We ran rev-vdW-DF2 on subsurface interstitial O under the Rh(111) surface (the most weakly bound atom of an adsorbed layer of 14.2 O atoms/nm² (8 per cell), with the others left on the surface, most stable site 2.15 to 4.3 Å deep) and found that its O vibrational frequency (lowest of three modes, frozen lattice) is 578 1/cm, its middle of the three vibrational frequencies of O (host atoms fixed) is 579 1/cm and its vibrational wavenumber of O in the frozen host (highest of its three modes) is 667 1/cm. We ran rev-vdW-DF2 on the activated complex for oxygen diffusion into the silicon-terminated (011) face of PtSi (axes b < a < c, 1.3 O atoms/nm², between its most stable site on the surface and that up to 2.37 Å deep) (remark: the saddle leads to a state with a displaced host atom) and found that its O local-mode frequency, lower of two normal to the migration path, host frozen is 438 1/cm and its higher frequency of the two O modes orthogonal to the reaction coordinate in a rigid host is 622 1/cm. When O adsorbed on Ru(10-10) (the most weakly bound atom of an adsorbed layer of 4.3 O atoms/nm² (3 per cell), with the others left on the surface, most stable site) is calculated with rev-vdW-DF2, the O vibrational frequency (lowest of three modes, frozen lattice) is 318 1/cm, the middle of the three vibrational frequencies of O (host atoms fixed) is 341 1/cm and the vibrational wavenumber of O in the frozen host (highest of its three modes) is 535 1/cm. When one oxygen atom introduced into the amorphous Ti42Si8N50 structure (in one cell, at the most stable site, with nearby atoms Si 1.64, Ti 2.10, Ti 2.21 Å away) is calculated with r2SCAN (remark: a most stable site has a host atom moved to another place, and a lower one may have been missed; a learned potential made the glass), the O vibrational frequency (frozen host, lowest of three modes) is 329 1/cm, the O vibrational frequency (host atoms fixed, middle of three modes) is 359 1/cm and the vibrational frequency ν_max of O (highest of 3 modes, fixed host) is 733 1/cm. When the transition state for diffusion of O into the Si-terminated IrSi(011) surface (axes b < a < c, the most weakly bound atom of an adsorbed layer of 5.1 O atoms/nm² (4 per cell), with the others left on the surface, between its most stable site up to 2.15 Å deep and that 2.15 to 4.3 Å deep) is calculated with rev-vdW-DF2 (remark: the layer reconstructs the surface, and other reconstructions may be lower; a whole plane shifted sideways, so it may depend on the slab's size; the saddle leads to a state with a displaced host atom; the saddle leads to a state with another adatom moved), the O local-mode frequency, lower of two normal to the migration path, host frozen is 426 1/cm and the higher frequency of the two O modes orthogonal to the reaction coordinate in a rigid host is 509 1/cm. When one oxygen atom introduced into the amorphous Ti35Al15N50 structure (in one cell, at the highest saddle of the easiest endless path, with nearby atoms Al 1.75, Al 1.81, Al 1.93, Al 2.18 Å away) is calculated with r2SCAN (remark: a learned potential made the glass; no mode is imaginary here, as the unstable one also moves the host), the O vibrational frequency (frozen host, lowest of three modes) is 338 1/cm, the O vibrational frequency (host atoms fixed, middle of three modes) is 415 1/cm and the vibrational frequency ν_max of O (highest of 3 modes, fixed host) is 807 1/cm. We ran rev-vdW-DF2 on O occupying an interstitial site under the Si-terminated (021) face of C49-TiSi2 (axes a < c < b, the most weakly bound atom of an adsorbed layer of 9.8 O atoms/nm² (8 per cell), with the others left on the surface, most stable site 2.37 to 4.73 Å deep) (remark: the real surface would probably be partly covered by its own adatoms; the layer reconstructs the surface, and other reconstructions may be lower; a whole plane shifted sideways, so it may depend on the slab's size) and found that its O vibrational frequency (lowest of three modes, frozen lattice) is 241 1/cm, its middle of the three vibrational frequencies of O (host atoms fixed) is 426 1/cm and its vibrational wavenumber of O in the frozen host (highest of its three modes) is 679 1/cm. We ran rev-vdW-DF2 on the transition state of oxygen in-diffusion at the Co–Si-terminated CoSi2(110) surface (1.2 O atoms/nm², between its most stable site on the surface and that up to 2.15 Å deep) and found that its O local-mode frequency, lower of two normal to the migration path, host frozen is 384 1/cm and its higher frequency of the two O modes orthogonal to the reaction coordinate in a rigid host is 701 1/cm.